- Pb4SnS4Se(010) surface (space group Cm), film thickness 8.4 Å: HSE06 hybrid DFT E_vac − E_CBM 3.07 eV
- Ge2S3Se, sheet: TASK E_vac − E_CBM 5.38 eV
- TiMo2S5Se (space group Cm), isolated sheet, 2L: DFT-LDA E_vac − E_CBM 6.09 eV
- Be2ZnSe3 (space group Cc), (010) surface, 11.3 Å film: r2SCAN meta-GGA E_vac − E_CBM 3.03 eV
- AgBS2 (space group C2/c), (001) surface, 11.6 Å film: LAK E_vac − E_CBM 3.94 eV
- HgPbO3(11-20) surface (space group R-3), film thickness 5.8 Å: HSE06 hybrid DFT E_vac − E_CBM 5.89 eV
- MgCd3STe3(11-20) surface (space group R3m), film thickness 8.9 Å: HISS E_vac − E_CBM 3.59 eV
- InAlO3, (100)-oriented slab, thickness t ≈ 10 Å (ordered-cell indices), Se substitution at the outermost O sites: MS-PBEl E_vac − E_CBM 4.41 eV
- dipotassium polonide (K2Po) (space group Fm-3m), (111) slab, film thickness 19.1 Å: HSE06 hybrid DFT E_vac − E_CBM 1.62 eV
- CuB2C8N8, neutral C vacancy (site 1 of 3) in a sheet, 19-atom cell: r2SCAN+D4 (remark: doubtful) E_vac − E_CBM 6.29 eV
- σ-dinickel diphosphate(010) surface, film thickness 9.8 Å: r2SCAN meta-GGA (remark: not the ground state) E_vac − E_CBM 5.02 eV
- Al5P4Sb (space group Cm), (010) surface, 4.0 Å film: HSE06 hybrid DFT E_vac − E_CBM 3.50 eV
- Ge6TeSe5(010) surface (space group Cm), film thickness 11.9 Å: LAK E_vac − E_CBM 4.03 eV
- Ca2CdSb2(010) surface (space group Cmc2_1), film thickness 8.6 Å: HSE12+SOC E_vac − E_CBM 2.37 eV
- InSbSSe2 (space group P3m1), sheet, 1 layer: HSE06+D3(BJ) (remark: doubtful) E_vac − E_CBM 4.32 eV
- HfSSe (space group Cm), sheet, 1 layer: rVV10 E_vac − E_CBM 5.11 eV
- SrGaAlSe4 (space group P4/nbm), (101) surface, 4.8 Å film: HSE12 E_vac − E_CBM 2.84 eV
- vanadium(IV) oxyfluoride (VOF2) (space group Imm2), isolated sheet, 3L: r2SCAN+D3(BJ) E_vac − E_CBM 6.13 eV
- SrHN(100) surface (space group I4mm), film thickness 9.4 Å: DFT (PBEsol) E_vac − E_CBM 1.57 eV
- BiAsSe3, isolated sheet: WC E_vac − E_CBM 4.85 eV
- dilithium sulfide (Li2S) (space group Pnma), (010) slab, film thickness 5.6 Å: rVV10 E_vac − E_CBM 2.44 eV
- In5N2PAs2(100) surface (space group Imm2), film thickness 5.9 Å: HSE06 hybrid DFT E_vac − E_CBM 4.19 eV
- GaPbIO6(11-20) surface (space group P312), film thickness 5.2 Å: BLYP E_vac − E_CBM 3.68 eV
- Cs2KIrH6(110) surface (space group Fm-3m), film thickness 6.2 Å: DFT (PBEsol) E_vac − E_CBM 1.33 eV